In4TeSeS2 (P1)
functional: HSE06+D3
calculated band gap: 1.46 eV